DFT results

compound, system, method, remark, C_Q(⁶⁷Zn) [MHz], electric field gradient asymmetry parameter
low-density a-InGaZnO4 model with ρ = 5.53 g·cm⁻³, "Zn atom (bonded to 4 O; to 5 O without the defect; 3.63 Å from the defect) at an O vacancy holding one H (charge +1; as H on metal; the missing O was bonded to 2 In and 1 Ga; nearest metals In at 2.0 Å, In at 2.2 Å, Ga at 2.9 Å, Ga at 3.1 Å and Zn at 3.2 Å)", r2SCAN, such values missed their lab check; a learned potential made the glass, -20.7, 0.58